Simulation summary

formula; symmetry; case; functional; E_g (HSE06, α = 40%) [eV]
hafnium indium carbide (HfIn4C4); No. 164; share: 40; HSE06 with 40% exact exchange; 0.17